First-principles data

PBEsol gives tetragonal (P42/nmc) ZrO2:Gd with Gd at a cation-site fraction of 6.25% and compensating V_O at an O-site fraction of 1.56% (on a (001) polar-phase template at -2% epitaxial strain, in its own energetically favored orientation, one Zr30Gd2O63 quasirandom configuration) (remark: not checked against measurements) a shortest pseudocubic lattice parameter of 4.975 Å, a middle pseudocubic lattice parameter of 5.133 Å and a longest pseudocubic lattice constant of 5.157 Å. PBEsol (partly with r2SCAN force constants) + T-matrix and Boltzmann transport gives a Zr substitutional on In (Zr_{In}) in zinc-blende indium arsenide in #216 (charge +1, defect conc. 1E20 cm-3, w/o free-carrier scattering) (remark: the same calculation in r2SCAN missed its lab check on dopants that give free carriers; the defect's scattering is probably a little low; the host's gap nearly or wholly closes in this functional) a lattice thermal conductivity at 300 K with defect scattering from force-constant changes only of 12.2 W/mK. r2SCAN + SOC + Boltzmann transport with a constant relaxation time gives O6Re2Sb in #15 (relaxed using the r2SCAN functional, b the shortest axis and a the longest) (remark: the same calculation in r2SCAN missed its lab check on Hall coefficients for a constant mean free path; so anisotropic that a polycrystal's value can lie far from the mean) an orientationally averaged weak-field ordinary Hall coefficient at 295 K of -4.71 ×10⁻¹⁰ m³/C. r2SCAN ΔSCF on r2SCAN+rVV10 geometries predicts that a C atom (in C4H10Al; bonded to 3 H and C; one of 2 alike) of the adsorbed product of the step Si-H* + AlEt3 → Si-AlEt2* + C2H6 on Si(100)-(2×1), with one H on each dimer atom (coverage 0.85 per nm²) (remark: its lab check passed, but had no case like this; the product may have lower forms) has a C 1s core-level binding energy (CLBE, from the surface's pre-adsorption vacuum level, aligned to one measured peak) of 289.49 eV. BEEF-vdW on rescaled rev-vdW-DF2 geometries gives Mg in place of one Al atom 5.5 Å below the Al-terminated γ-TiAl(110) surface (indices of the four-atom cell) (remark: the same calculation in rev-vdW-DF2 missed its lab check on pure metals) an E_sub (Mg replacing Al, solid Mg and Al as references) of 1.37 eV. CCSD(T)//ωB97X-D3(BJ) gives the dissociation of HNC into CN and H in the gas phase (parent molecule: hydrogen isocyanide) (remark: not checked against measurements) a D_0 of 4.76 eV. transition-state theory on r2SCAN+rVV10 gives one H2 molecule in organosilicate glass (SiCOH) with CH2 as a quarter of its bridges (modelled as Si32C16O48H32) (at one cell's bottleneck, in a ring of 8 Si, 2 C and 6 O atoms, centred 1.54 Å from the nearest atom of the undisturbed glass, closest contact H to H 2.17 Å) (remark: not checked against measurements; the glass is a bond-switching model; the top is approximate, as no saddle converged; uncertain by an order of magnitude or more; a real film may be far more permeable) a base-10 logarithm of the gas permeability of that cell in mol/(m·s·Pa) at 25 °C in the dilute limit of -17.6, a base-10 logarithm of the gas permeability of that cell in mol/(m·s·Pa) at 200 °C in the dilute limit of -15.6 and a base-10 logarithm of the gas permeability of that cell in mol/(m·s·Pa) at 400 °C in the dilute limit of -14.6. r2SCAN gives an O atom (bonded to 2 In and 2 Zn; 3.78 Å from the defect) at an O vacancy holding one H (charge -1; as H on metal; the missing O was bonded to 2 In, 1 Ga and 1 Zn; nearest metals Zn at 2.1 Å, Ga at 2.2 Å, In at 2.6 Å, Ga at 3.2 Å and In at 3.2 Å) in a-InGaZnO4 at a low density of 4.75 g/cm³ (remark: not checked against measurements; a learned potential made the glass; it may ionize in a larger cell; metals trap two of the electrons, and in HSE06 such forms are almost never as stable as charge +1; includes a lasting rearrangement of the glass; without the cell's charged background, about 0.2 eV higher per unit of positive charge; with the core hole its sign may differ) an O 1s BE shift (initial state only) vs. mean O BE of the defect-free film of -0.09 eV and an initial-state ΔBE(O 1s) vs. the same atom without the defect of 0.11 eV. r2SCAN with semicore states predicts that a Ga atom (bonded to 4 O at 1.82 to 1.89 Å) (the 3rd highest in coupling of 3 such) in amorphous Ga-Zn oxide (Ga:Zn = 1:1) (defect-free, quenched sample 1) (remark: such values missed their lab check; a learned potential made the glass) has a gallium-71 quadrupolar coupling C_Q of -18.9 MHz. ωB97X-D3(BJ) predicts that gaseous SiMe(SiH3)⁺ (doublet, cation of: methyl(silyl)silicon) has a central Si partial charge (Hirshfeld) of 0.58 e, a net Hirshfeld charge on the Me ligand of 0.11 e, a Hirshfeld group charge q(silyl) of 0.30 e, a Hirshfeld spin population on the central Si atom of 0.71, a Hirshfeld spin population on the methyl ligand of 0.10 and a Hirshfeld spin population on the SiH₃ ligand of 0.19. ωB97M-V/C-PCM//B3LYP-D4 predicts that the aqueous cleavage of the Si-N bond of Si(SiH3)(NH2)2-NHSiH3 (a cluster model of silicon-rich nitride) by H3PO4 (associative attack at 1 molar etchant, with 3 more water molecules included explicitly) (remark: this method missed its lab check) has a ΔG of the product complex vs. separated reactants (25 °C) of -19.3 kJ mol⁻¹. ωB97M-V//ωB97X-D3(BJ) predicts that electron-impact cracking of TiF3(OH) gas to TiF3⁺ + OH + 2e⁻ (remark: not checked against measurements) has a thermodynamic threshold (T = 0 K) of 13.90 eV. HSE06 predicts that interstitial Ti in beta-Ga2O3 in C2/m (remark: a lower state may be missing; a further charge may be stable; this method missed its lab check) has a q_max (stable charge states) of 4 e and a q_min (lowest stable charge state) of 0.00 e. r2SCAN+rVV10 on rev-vdW-DF2 geometries predicts that an ordered monolayer of the phosphonic acid C8H19O3P (R-PO(OH)2 → RPO3* + H2, R = octyl) on bare Mo(110) (3.58 molecules per nm², 1 per cell) (remark: not checked against measurements) has a ΔE_rxn per molecule (vs uncoated surface + gas, negative if favourable) of -4.13 eV and a work function Φ of the uncoated substrate of 4.76 eV. B3LYP-D4/C-PCM predicts that the third intermediate in the aqueous cleavage of the Si-O bond of Si(OH)2F-OSiH3 (a cluster model of SiO2) by acid hydrolysis with H3O⁺ (6 further explicit waters, etchant at 1 mol/L, associative path; at this point: adduct) has a Si–O_LG distance (LG: leaving group) of 1.964 Å. PBEsol gives Pca2₁ ZrO2 with 6.25% Ti on the cation sites (zero stress, one Zr30Ti2O64 special quasirandom structure (SQS)) (remark: not checked against measurements) a mean electronic dielectric constant of 5.65. PBE0-D3(BJ)/SMD//B3LYP-D4 gives the aqueous cleavage of the Si-Si bond of SiH3-SiH3 (a cluster model of silicon) by two HF (3 more waters included explicitly, 1 mol dm⁻³ etchant with its components already associated, proceeds directly with no adduct) (remark: this method missed its lab check) a relative Gibbs energy of the pre-reactive complex (25 °C, separated reactants as zero) of 27.1 kJ mol⁻¹, a relative free energy of the TS (Si-F formation, Si-Si cleavage and 5 H transfers, separated reactants = 0, 25 °C) of 119.7 kJ mol⁻¹ and a ΔG of the product complex vs. separated reactants (25 °C) of -34.2 kJ mol⁻¹. rev-vdW-DF2//r2SCAN+rVV10 gives the reaction N-H* + SiHCl3 → N-SiHCl2* + HCl (first ligand exchange) on β-Si3N4(0001) with 6.0 NH2 and 6.0 NH per nm² (1.50 nm² cell) (remark: not checked against measurements) an E(separated products) − E(separated reactants) of -0.15 eV, an energy of reaction from isolated reactants to adsorbed products, before any product desorbs of -0.66 eV and a ΔE_des of the gaseous product of 0.51 eV. ωB97X-D3(BJ) gives the bimolecular gas-phase exchange InCl3 + Si2H6 → InHCl2 + SiH3SiH2Cl an entropy of activation at 298 K and 1 bar (singlet pathway, from separated reactants) of -153.8 J/(mol K) and a ZPE(TS) − ΣZPE(isolated reactants) for the singlet path of 2.8 kJ mol⁻¹. transition-state theory on ωB97M-V//r2SCAN+rVV10 predicts that the reaction SiH4(g) → SiH3* + H* (dissociative adsorption; SiH3 goes to the C atom and H to the Si atom) at an atom of a step's edge and a top atom bonded to it (bare Si and bare C) on H-covered 4H-SiC(000-1) with bilayer steps, apart from the reacting sites (surface supercell of 2.62 nm²) (remark: r2SCAN+rVV10 missed its lab check on barriers) has a common logarithm of the barrier-crossing frequency per free site, in s⁻¹, from the gas at 1 Torr and 1100 °C of 2.9, a common logarithm of the barrier-crossing frequency per free site, in s⁻¹, from the gas at 1 Torr and 1350 °C of 3.0, a common logarithm of the barrier-crossing frequency per free site, in s⁻¹, from the gas at 1 Torr and 1600 °C of 3.0 and a log10(k/s⁻¹) from the adsorbed state at 1100 °C of 10.5. CCSD(T)//ωB97X-D3(BJ) predicts that electron-impact ion-pair formation from gas-phase TaBr2 giving TaBr⁺ and Br⁻ (remark: not checked against measurements; a ground state's spin is unsure) has a thermodynamic threshold (T = 0 K) of 8.56 eV. rev-vdW-DF2 gives the sublimation Zr2(C8H13O3)2(OiPr)6(s) → Zr2(C8H13O3)2(OiPr)6(g) (C8H13O3 has SMILES CC([O-])=CC(=O)OC(C)(C)C) (molecular crystal, space group P-1, 2 formula units per primitive cell) (remark: this method missed its lab check on differences between like compounds; probably too high, as the crystal has no thermal expansion or disorder; a very soft mode may overstate the entropy and pressure) a Δ_subS at 298 K and 1 bar of 336 J/(mol K). ωB97M-V/C-PCM//B3LYP-D4 predicts that Si nitride Si-N bond cleavage by HF + H3O⁺ (Si(NH2)F2-NH2 cluster, water as solvent) (reactants plus 3 explicit H2O, preformed etchant complex conc. 1 M, associative mechanism) (remark: this method missed its lab check; ωB97M-V's Si-N barriers are far below those from measured etch rates) has an overall free-energy barrier ΔG‡ (25 °C, largest climb from the reactants or any earlier minimum) of 84.7 kJ mol⁻¹ and a log10 of the pseudo-first-order Eyring rate constant per bond in s⁻¹ at 25 °C and 1 mol/L preassociated etchant of -2.0. ωB97M-V//ωB97X-D3(BJ) predicts that the gas-phase dissociation BiPh3⁻ → BiPh2 + Ph⁻ (remark: not checked against measurements; the ion is at best metastable) has an E_diss at 0 K of 1.49 eV.